Q: What does r2SCAN + Boltzmann transport with a constant mean free path give for BaRh$_3$Pb$_6$ (Cmcm) (at the r2SCAN equilibrium geometry, lattice constants ordered c < a < b) (remark: this method missed its lab check; the mean Hall coefficient's sign depends on the scattering that is assumed; the bands' parts of the mean Hall coefficient nearly cancel, so unequal scattering could change even its sign; so anisotropic that a polycrystal's value can lie far from the mean)?
A: The ordinary Hall coefficient for B ∥ a and ω$_{cτ}$ ≪ 1 at 295 K (R$_H$ < 0 for electrons) is -0.953 ×10⁻¹⁰ m³/C, the initial slope dρ_H/dB of the ordinary Hall resistivity for B ∥ b at 295 K (negative if electron-like) is 2.18 ×10⁻¹⁰ m³/C, the low-field ordinary Hall coeff. (295 K, B ∥ c, n-type negative) is -1.45 ×10⁻¹⁰ m³/C and the directional mean of the ordinary Hall coefficient for ω$_{cτ}$ ≪ 1 at 295 K (R$_H$ < 0 for electrons) is -0.073 ×10⁻¹⁰ m³/C.

Q: What does HSE06 + Boltzmann transport with a constant mean free path give for Cu2As (P4/nmm) (r2SCAN structure) (remark: the same calculation in r2SCAN missed its lab check)?
A: The ordinary Hall coefficient for B ∥ a and ω$_{cτ}$ ≪ 1 at 295 K (R$_H$ < 0 for electrons) is 0.303 ×10⁻¹⁰ m³/C, the low-field ordinary Hall coeff. (295 K, B ∥ c, n-type negative) is 1.60 ×10⁻¹⁰ m³/C and the directional mean of the ordinary Hall coefficient for ω$_{cτ}$ ≪ 1 at 295 K (R$_H$ < 0 for electrons) is 0.735 ×10⁻¹⁰ m³/C.

Task: estimate the r2SCAN+SOC + Boltzmann transport with a constant mean free path result for Zr$_5$AgPb$_3$ (P6$_3$/mcm) (structure optimized with r2SCAN) (remark: the same calculation in r2SCAN missed its lab check; the mean Hall coefficient's sign depends on the scattering that is assumed; so anisotropic that a polycrystal's value can lie far from the mean).
Answer: ordinary Hall coefficient for B ∥ a and ω$_{cτ}$ ≪ 1 at 295 K (R$_H$ < 0 for electrons) -1.23 ×10⁻¹⁰ m³/C, low-field ordinary Hall coeff. (295 K, B ∥ c, n-type negative) 4.87 ×10⁻¹⁰ m³/C and directional mean of the ordinary Hall coefficient for ω$_{cτ}$ ≪ 1 at 295 K (R$_H$ < 0 for electrons) 0.805 ×10⁻¹⁰ m³/C

Task: estimate the r2SCAN+SOC + Boltzmann transport with a constant relaxation time result for filled skutterudite LaOs$_4$Sb$_{12}$ (structure optimized with r2SCAN) (remark: the same calculation in r2SCAN missed its lab check on Hall coefficients for a constant mean free path).
Answer: normal Hall coefficient at 295 K (low field, negative for n-type conduction) 41.8 ×10⁻¹⁰ m³/C

Q: What does PBEsol + Boltzmann transport with a constant mean free path give for CaIrIn$_4$ (Pmma) (crystal structure from r²SCAN, cell edges b, c, a in order of increasing length) (remark: the same calculation in r2SCAN missed its lab check)?
A: The ordinary Hall coefficient for B ∥ a and ω$_{cτ}$ ≪ 1 at 295 K (R$_H$ < 0 for electrons) is 7.99 ×10⁻¹⁰ m³/C, the initial slope dρ_H/dB of the ordinary Hall resistivity for B ∥ b at 295 K (negative if electron-like) is 3.12 ×10⁻¹⁰ m³/C, the low-field ordinary Hall coeff. (295 K, B ∥ c, n-type negative) is 9.56 ×10⁻¹⁰ m³/C and the directional mean of the ordinary Hall coefficient for ω$_{cτ}$ ≪ 1 at 295 K (R$_H$ < 0 for electrons) is 6.89 ×10⁻¹⁰ m³/C.

Task: estimate the r2SCAN + Boltzmann transport with a constant mean free path result for Sc$_3$As$_2$ (Pnma) (r2SCAN-relaxed structure, b < a < c) (remark: this method missed its lab check; the mean Hall coefficient's sign depends on the scattering that is assumed; the bands' parts of the mean Hall coefficient nearly cancel, so unequal scattering could change even its sign; so anisotropic that a polycrystal's value can lie far from the mean).
Answer: ordinary Hall coefficient for B ∥ a and ω$_{cτ}$ ≪ 1 at 295 K (R$_H$ < 0 for electrons) -2.82 ×10⁻¹⁰ m³/C, initial slope dρ_H/dB of the ordinary Hall resistivity for B ∥ b at 295 K (negative if electron-like) 5.31 ×10⁻¹⁰ m³/C, low-field ordinary Hall coeff. (295 K, B ∥ c, n-type negative) -4.11 ×10⁻¹⁰ m³/C and directional mean of the ordinary Hall coefficient for ω$_{cτ}$ ≪ 1 at 295 K (R$_H$ < 0 for electrons) -0.539 ×10⁻¹⁰ m³/C

Q: What does HSE06 + Boltzmann transport with a constant mean free path give for filled skutterudite LaOs$_4$P$_{12}$ (structure optimized with r2SCAN) (remark: the same calculation in r2SCAN missed its lab check)?
A: The normal Hall coefficient at 295 K (low field, negative for n-type conduction) is 8.67 ×10⁻¹⁰ m³/C.

Task: estimate the PBEsol + Boltzmann transport with a constant mean free path result for LuCu5 (F-43m) (r2SCAN structure) (remark: the same calculation in r2SCAN missed its lab check).
Answer: normal Hall coefficient at 295 K (low field, negative for n-type conduction) 0.994 ×10⁻¹⁰ m³/C

Q: What does LAK + Boltzmann transport with a constant mean free path give for ZrBi (Cmcm) (crystal structure from r²SCAN, cell edges a, b, c in order of increasing length) (remark: the same calculation in r2SCAN missed its lab check)?
A: The ordinary Hall coefficient for B ∥ a and ω$_{cτ}$ ≪ 1 at 295 K (R$_H$ < 0 for electrons) is -0.364 ×10⁻¹⁰ m³/C, the initial slope dρ_H/dB of the ordinary Hall resistivity for B ∥ b at 295 K (negative if electron-like) is 5.85 ×10⁻¹⁰ m³/C, the low-field ordinary Hall coeff. (295 K, B ∥ c, n-type negative) is 9.27 ×10⁻¹⁰ m³/C and the directional mean of the ordinary Hall coefficient for ω$_{cτ}$ ≪ 1 at 295 K (R$_H$ < 0 for electrons) is 4.92 ×10⁻¹⁰ m³/C.

Q: What does r2SCAN + Boltzmann transport with a constant mean free path give for CsCl-type LaZn (Pm$\bar{3}$m) (structure optimized with r2SCAN) (remark: this method missed its lab check; the lattice has imaginary phonons at 295 K in one or more functionals; the bands' parts of the mean Hall coefficient nearly cancel, so unequal scattering could change even its sign)?
A: The normal Hall coefficient at 295 K (low field, negative for n-type conduction) is -1.01 ×10⁻¹⁰ m³/C.

Task: estimate the LAK + Boltzmann transport with a constant relaxation time result for HfGeTe (P4/nmm) (structure optimized with r2SCAN) (remark: the same calculation in r2SCAN missed its lab check on Hall coefficients for a constant mean free path; so anisotropic that a polycrystal's value can lie far from the mean).
Answer: ordinary Hall coefficient for B ∥ a and ω$_{cτ}$ ≪ 1 at 295 K (R$_H$ < 0 for electrons) -1.02 ×10⁻¹⁰ m³/C, low-field ordinary Hall coeff. (295 K, B ∥ c, n-type negative) 1.52 ×10⁻¹⁰ m³/C and directional mean of the ordinary Hall coefficient for ω$_{cτ}$ ≪ 1 at 295 K (R$_H$ < 0 for electrons) -0.172 ×10⁻¹⁰ m³/C

Q: What does HSE06 + Boltzmann transport with a constant relaxation time give for PtPb (P6$_3$/mmc) (structure optimized with r2SCAN) (remark: the same calculation in r2SCAN missed its lab check on Hall coefficients for a constant mean free path; the mean Hall coefficient's sign depends on the scattering that is assumed)?
A: The ordinary Hall coefficient for B ∥ a and ω$_{cτ}$ ≪ 1 at 295 K (R$_H$ < 0 for electrons) is -0.010 ×10⁻¹⁰ m³/C, the low-field ordinary Hall coeff. (295 K, B ∥ c, n-type negative) is 0.103 ×10⁻¹⁰ m³/C and the directional mean of the ordinary Hall coefficient for ω$_{cτ}$ ≪ 1 at 295 K (R$_H$ < 0 for electrons) is 0.027 ×10⁻¹⁰ m³/C.

Task: estimate the r2SCAN + Boltzmann transport with a constant relaxation time result for ScOs3B4 (Cmcm) (r2SCAN structure, axes a < c < b) (remark: this method missed its lab check on Hall coefficients for a constant mean free path; the mean Hall coefficient's sign depends on the scattering that is assumed; so anisotropic that a polycrystal's value can lie far from the mean).
Answer: ordinary Hall coefficient for B ∥ a and ω$_{cτ}$ ≪ 1 at 295 K (R$_H$ < 0 for electrons) 5.13 ×10⁻¹⁰ m³/C, initial slope dρ_H/dB of the ordinary Hall resistivity for B ∥ b at 295 K (negative if electron-like) -0.618 ×10⁻¹⁰ m³/C, low-field ordinary Hall coeff. (295 K, B ∥ c, n-type negative) -9.66 ×10⁻¹⁰ m³/C and directional mean of the ordinary Hall coefficient for ω$_{cτ}$ ≪ 1 at 295 K (R$_H$ < 0 for electrons) -1.72 ×10⁻¹⁰ m³/C

Q: What does HSE06 + Boltzmann transport with a constant mean free path give for LuRuB$_4$ (Pbam) (at the r2SCAN equilibrium geometry, lattice constants ordered c < a < b) (remark: the same calculation in r2SCAN missed its lab check)?
A: The ordinary Hall coefficient for B ∥ a and ω$_{cτ}$ ≪ 1 at 295 K (R$_H$ < 0 for electrons) is -4.81 ×10⁻¹⁰ m³/C, the initial slope dρ_H/dB of the ordinary Hall resistivity for B ∥ b at 295 K (negative if electron-like) is -11.0 ×10⁻¹⁰ m³/C, the low-field ordinary Hall coeff. (295 K, B ∥ c, n-type negative) is -5.75 ×10⁻¹⁰ m³/C and the directional mean of the ordinary Hall coefficient for ω$_{cτ}$ ≪ 1 at 295 K (R$_H$ < 0 for electrons) is -7.17 ×10⁻¹⁰ m³/C.

Task: estimate the r2SCAN + Boltzmann transport with a constant relaxation time result for Ca$_3$Pd$_2$ (R$\bar{3}$) (structure optimized with r2SCAN) (remark: this method missed its lab check on Hall coefficients for a constant mean free path; a component's sign depends on the scattering that is assumed).
Answer: ordinary Hall coefficient for B ∥ a and ω$_{cτ}$ ≪ 1 at 295 K (R$_H$ < 0 for electrons) -3.17 ×10⁻¹⁰ m³/C, low-field ordinary Hall coeff. (295 K, B ∥ c, n-type negative) -11.3 ×10⁻¹⁰ m³/C and directional mean of the ordinary Hall coefficient for ω$_{cτ}$ ≪ 1 at 295 K (R$_H$ < 0 for electrons) -5.87 ×10⁻¹⁰ m³/C

Task: estimate the LAK + Boltzmann transport with a constant relaxation time result for Ti$_2$Rh$_6$B (Fm$\bar{3}$m) (structure optimized with r2SCAN) (remark: the same calculation in r2SCAN missed its lab check on Hall coefficients for a constant mean free path).
Answer: normal Hall coefficient at 295 K (low field, negative for n-type conduction) 3.09 ×10⁻¹⁰ m³/C

Q: What does r2SCAN + Boltzmann transport with electron-phonon scattering give for rock-salt titanium carbide (Fm$\bar{3}$m) (remark: this method missed its lab check on Hall coefficients for a constant mean free path)?
A: The normal Hall coefficient at 295 K (low field, negative for n-type conduction) is 0.791 ×10⁻¹⁰ m³/C and the phonon-limited μ$_H$(295 K) is 6.9 cm²/Vs.

Task: estimate the r2SCAN + Boltzmann transport with a constant mean free path result for Zr$_5$Sn$_3$B (P6$_3$/mcm) (structure optimized with r2SCAN) (remark: this method missed its lab check; the mean Hall coefficient's sign depends on the scattering that is assumed; the bands' parts of the mean Hall coefficient nearly cancel, so unequal scattering could change even its sign; so anisotropic that a polycrystal's value can lie far from the mean).
Answer: ordinary Hall coefficient for B ∥ a and ω$_{cτ}$ ≪ 1 at 295 K (R$_H$ < 0 for electrons) -2.97 ×10⁻¹⁰ m³/C, low-field ordinary Hall coeff. (295 K, B ∥ c, n-type negative) -1.68 ×10⁻¹⁰ m³/C and directional mean of the ordinary Hall coefficient for ω$_{cτ}$ ≪ 1 at 295 K (R$_H$ < 0 for electrons) -2.54 ×10⁻¹⁰ m³/C

Q: What does HSE06 + Boltzmann transport with a constant relaxation time give for LuAlB4 (Cmmm) (r2SCAN structure, axes c < a < b) (remark: the same calculation in r2SCAN missed its lab check on Hall coefficients for a constant mean free path; so anisotropic that a polycrystal's value can lie far from the mean)?
A: The ordinary Hall coefficient for B ∥ a and ω$_{cτ}$ ≪ 1 at 295 K (R$_H$ < 0 for electrons) is -1.29 ×10⁻¹⁰ m³/C, the initial slope dρ_H/dB of the ordinary Hall resistivity for B ∥ b at 295 K (negative if electron-like) is 2.75 ×10⁻¹⁰ m³/C, the low-field ordinary Hall coeff. (295 K, B ∥ c, n-type negative) is -6.27 ×10⁻¹⁰ m³/C and the directional mean of the ordinary Hall coefficient for ω$_{cτ}$ ≪ 1 at 295 K (R$_H$ < 0 for electrons) is -1.60 ×10⁻¹⁰ m³/C.

Q: What does PBEsol + Boltzmann transport with a constant mean free path give for Nb$_4$CoSi (P4/mcc) (structure optimized with r2SCAN) (remark: the same calculation in r2SCAN missed its lab check; a component's sign depends on the scattering that is assumed)?
A: The ordinary Hall coefficient for B ∥ a and ω$_{cτ}$ ≪ 1 at 295 K (R$_H$ < 0 for electrons) is 2.68 ×10⁻¹⁰ m³/C, the low-field ordinary Hall coeff. (295 K, B ∥ c, n-type negative) is -1.05 ×10⁻¹⁰ m³/C and the directional mean of the ordinary Hall coefficient for ω$_{cτ}$ ≪ 1 at 295 K (R$_H$ < 0 for electrons) is 1.43 ×10⁻¹⁰ m³/C.

Task: estimate the PBEsol + Boltzmann transport with a constant relaxation time result for cherepanovite (rhodium monoarsenide) (r2SCAN-relaxed structure, b < a < c) (remark: the same calculation in r2SCAN missed its lab check on Hall coefficients for a constant mean free path; the mean Hall coefficient's sign depends on the scattering that is assumed).
Answer: ordinary Hall coefficient for B ∥ a and ω$_{cτ}$ ≪ 1 at 295 K (R$_H$ < 0 for electrons) 2.19 ×10⁻¹⁰ m³/C, initial slope dρ_H/dB of the ordinary Hall resistivity for B ∥ b at 295 K (negative if electron-like) 0.399 ×10⁻¹⁰ m³/C, low-field ordinary Hall coeff. (295 K, B ∥ c, n-type negative) 4.76 ×10⁻¹⁰ m³/C and directional mean of the ordinary Hall coefficient for ω$_{cτ}$ ≪ 1 at 295 K (R$_H$ < 0 for electrons) 2.45 ×10⁻¹⁰ m³/C

Task: estimate the PBEsol + Boltzmann transport with a constant relaxation time result for Na$_2$Au (I4/mcm) (structure optimized with r2SCAN) (remark: the same calculation in r2SCAN missed its lab check on Hall coefficients for a constant mean free path; a component's sign depends on the scattering that is assumed; so anisotropic that a polycrystal's value can lie far from the mean).
Answer: ordinary Hall coefficient for B ∥ a and ω$_{cτ}$ ≪ 1 at 295 K (R$_H$ < 0 for electrons) -1.37 ×10⁻¹⁰ m³/C, low-field ordinary Hall coeff. (295 K, B ∥ c, n-type negative) 1.36 ×10⁻¹⁰ m³/C and directional mean of the ordinary Hall coefficient for ω$_{cτ}$ ≪ 1 at 295 K (R$_H$ < 0 for electrons) -0.461 ×10⁻¹⁰ m³/C

Task: estimate the PBEsol + Boltzmann transport with a constant relaxation time result for Pt2Si (I4/mmm) (r2SCAN structure) (remark: the same calculation in r2SCAN missed its lab check on Hall coefficients for a constant mean free path; the mean Hall coefficient's sign depends on the scattering that is assumed; so anisotropic that a polycrystal's value can lie far from the mean).
Answer: ordinary Hall coefficient for B ∥ a and ω$_{cτ}$ ≪ 1 at 295 K (R$_H$ < 0 for electrons) -0.637 ×10⁻¹⁰ m³/C, low-field ordinary Hall coeff. (295 K, B ∥ c, n-type negative) 0.599 ×10⁻¹⁰ m³/C and directional mean of the ordinary Hall coefficient for ω$_{cτ}$ ≪ 1 at 295 K (R$_H$ < 0 for electrons) -0.225 ×10⁻¹⁰ m³/C

Q: What does PBEsol + Boltzmann transport with a constant relaxation time give for HfOsGe (P-62m) (r2SCAN structure) (remark: the same calculation in r2SCAN missed its lab check on Hall coefficients for a constant mean free path; a component's sign depends on the scattering that is assumed; so anisotropic that a polycrystal's value can lie far from the mean)?
A: The ordinary Hall coefficient for B ∥ a and ω$_{cτ}$ ≪ 1 at 295 K (R$_H$ < 0 for electrons) is 0.631 ×10⁻¹⁰ m³/C, the low-field ordinary Hall coeff. (295 K, B ∥ c, n-type negative) is -19.5 ×10⁻¹⁰ m³/C and the directional mean of the ordinary Hall coefficient for ω$_{cτ}$ ≪ 1 at 295 K (R$_H$ < 0 for electrons) is -6.09 ×10⁻¹⁰ m³/C.

Q: What does r2SCAN + Boltzmann transport with a constant relaxation time give for C15 LuIr$_2$ (structure optimized with r2SCAN) (remark: this method missed its lab check on Hall coefficients for a constant mean free path; the mean Hall coefficient's sign depends on the scattering that is assumed)?
A: The normal Hall coefficient at 295 K (low field, negative for n-type conduction) is -2.29 ×10⁻¹⁰ m³/C.

Q: What does r2SCAN+SOC + Boltzmann transport with a constant mean free path give for SrAu$_3$In$_3$ (Pmmn) (crystal structure from r²SCAN, cell edges a, b, c in order of increasing length) (remark: the same calculation in r2SCAN missed its lab check; a component's sign depends on the scattering that is assumed)?
A: The ordinary Hall coefficient for B ∥ a and ω$_{cτ}$ ≪ 1 at 295 K (R$_H$ < 0 for electrons) is 1.24 ×10⁻¹⁰ m³/C, the initial slope dρ_H/dB of the ordinary Hall resistivity for B ∥ b at 295 K (negative if electron-like) is 1.97 ×10⁻¹⁰ m³/C, the low-field ordinary Hall coeff. (295 K, B ∥ c, n-type negative) is 1.69 ×10⁻¹⁰ m³/C and the directional mean of the ordinary Hall coefficient for ω$_{cτ}$ ≪ 1 at 295 K (R$_H$ < 0 for electrons) is 1.63 ×10⁻¹⁰ m³/C.

Q: What does PBEsol + Boltzmann transport with a constant mean free path give for NaCl-type yttrium monoselenide (structure optimized with r2SCAN) (remark: the same calculation in r2SCAN missed its lab check; the lattice has imaginary phonons at 295 K in one or more functionals)?
A: The normal Hall coefficient at 295 K (low field, negative for n-type conduction) is -2.24 ×10⁻¹⁰ m³/C.

Task: estimate the r2SCAN + Boltzmann transport with a constant mean free path result for YNiB$_4$ (I4/mmm) (structure optimized with r2SCAN) (remark: this method missed its lab check; a component's sign depends on the scattering that is assumed).
Answer: ordinary Hall coefficient for B ∥ a and ω$_{cτ}$ ≪ 1 at 295 K (R$_H$ < 0 for electrons) -1.56 ×10⁻¹⁰ m³/C, low-field ordinary Hall coeff. (295 K, B ∥ c, n-type negative) -9.82 ×10⁻¹⁰ m³/C and directional mean of the ordinary Hall coefficient for ω$_{cτ}$ ≪ 1 at 295 K (R$_H$ < 0 for electrons) -4.32 ×10⁻¹⁰ m³/C

Q: What does PBEsol + Boltzmann transport with a constant mean free path give for KCu4As2 (R-3m) (r2SCAN structure) (remark: the same calculation in r2SCAN missed its lab check; the mean Hall coefficient's sign depends on the scattering that is assumed; so anisotropic that a polycrystal's value can lie far from the mean; numerically unsure, as it hardly conducts in one direction)?
A: The ordinary Hall coefficient for B ∥ a and ω$_{cτ}$ ≪ 1 at 295 K (R$_H$ < 0 for electrons) is 16.6 ×10⁻¹⁰ m³/C, the low-field ordinary Hall coeff. (295 K, B ∥ c, n-type negative) is 4.36 ×10⁻¹⁰ m³/C and the directional mean of the ordinary Hall coefficient for ω$_{cτ}$ ≪ 1 at 295 K (R$_H$ < 0 for electrons) is 12.5 ×10⁻¹⁰ m³/C.

Task: estimate the r2SCAN + Boltzmann transport with a constant mean free path result for Hf$_5$GaSn$_3$ (P6$_3$/mcm) (structure optimized with r2SCAN) (remark: this method missed its lab check; the bands' parts of the mean Hall coefficient nearly cancel, so unequal scattering could change even its sign; so anisotropic that a polycrystal's value can lie far from the mean).
Answer: ordinary Hall coefficient for B ∥ a and ω$_{cτ}$ ≪ 1 at 295 K (R$_H$ < 0 for electrons) -0.072 ×10⁻¹⁰ m³/C, low-field ordinary Hall coeff. (295 K, B ∥ c, n-type negative) -4.09 ×10⁻¹⁰ m³/C and directional mean of the ordinary Hall coefficient for ω$_{cτ}$ ≪ 1 at 295 K (R$_H$ < 0 for electrons) -1.41 ×10⁻¹⁰ m³/C

Task: estimate the r2SCAN+SOC + Boltzmann transport with a constant mean free path result for filled beta-Mn-type Mo$_3$Ni$_2$N (structure optimized with r2SCAN) (remark: the same calculation in r2SCAN missed its lab check; may not be converged).
Answer: normal Hall coefficient at 295 K (low field, negative for n-type conduction) 2.53 ×10⁻¹⁰ m³/C

Task: estimate the HSE06 + Boltzmann transport with a constant relaxation time result for Ca$_7$Ni$_4$Sn$_{13}$ (P4/m) (structure optimized with r2SCAN) (remark: the same calculation in r2SCAN missed its lab check on Hall coefficients for a constant mean free path; so anisotropic that a polycrystal's value can lie far from the mean).
Answer: ordinary Hall coefficient for B ∥ a and ω$_{cτ}$ ≪ 1 at 295 K (R$_H$ < 0 for electrons) 5.03 ×10⁻¹⁰ m³/C, low-field ordinary Hall coeff. (295 K, B ∥ c, n-type negative) 30.8 ×10⁻¹⁰ m³/C and directional mean of the ordinary Hall coefficient for ω$_{cτ}$ ≪ 1 at 295 K (R$_H$ < 0 for electrons) 13.6 ×10⁻¹⁰ m³/C